Simulation summary

- a free-standing (101) film of 8 cation layers cut from polar orthorhombic (Pca21) HfO2, polar axis c, with 3 H2O taken up on each face per 36 Å² cell: r2SCAN+rVV10 (remark: not checked against measurements; it may have no barrier to the lower form; only metastable) polar displacement in the film's middle as a share of the bulk's (along the bulk's direction) 58 %, polar displacement of the cations relative to the anions in the film's middle (in-plane magnitude) 0.172 Å, polar displacement of the cations relative to the anions in the film's middle (toward the positive face) 0.067 Å
- unsupported (10-10) nanosheet of 6 cation layers taken from the wurtzite polymorph of GaN (P6_3mc), double-sided adsorption, 3 HF per side per (2×1) cell of 33 Å²: r2SCAN+rVV10 (remark: not checked against measurements) polar displacement in the film's middle as a share of the bulk's (along the bulk's direction) 100 %, polar displacement of the cations relative to the anions in the film's middle (in-plane magnitude) 0.640 Å, polar displacement of the cations relative to the anions in the film's middle (out-of-plane magnitude) 0.000 Å
- slab model of the orthorhombic Pca21 Hf0.5Zr0.5O2 (001) surface (free-standing, 12 cation layers), polar axis along c, alternating Hf and Zr planes, 1 OH⁻ adsorbed on the positive surface and 1 H⁺ on the negative surface per 26 Å² cell: r2SCAN+rVV10 (remark: not checked against measurements) polar displacement in the film's middle as a share of the bulk's (along the bulk's direction) 108 %, polar displacement of the cations relative to the anions in the film's middle (in-plane magnitude) 0.002 Å, polar displacement of the cations relative to the anions in the film's middle (toward the positive face) 0.313 Å
- a free-standing (001) film of 6 cation layers cut from polar orthorhombic (Pca21) ZrO2, polar axis c, 1×2 cell, with 1 × (OH⁻ added on the positive face and H⁺ added on the negative face) per 53 Å² cell: r2SCAN+rVV10 (remark: not checked against measurements) polar displacement in the film's middle as a share of the bulk's (along the bulk's direction) 57 %, polar displacement of the cations relative to the anions in the film's middle (in-plane magnitude) 0.006 Å, polar displacement of the cations relative to the anions in the film's middle (toward the positive face) 0.166 Å
- unsupported (0001) nanosheet of 3 cation layers taken from the wurtzite polymorph of ZnO (P6_3mc), 2×2 surface unit cell (36 Å²) with 2 each of OH⁻ and H⁺ adsorbed on the positive and negative sides, respectively: r2SCAN+rVV10 (remark: not checked against measurements) polar displacement in the film's middle as a share of the bulk's (along the bulk's direction) 103 %, polar displacement of the cations relative to the anions in the film's middle (in-plane magnitude) 0.011 Å, polar displacement of the cations relative to the anions in the film's middle (toward the positive face) 0.643 Å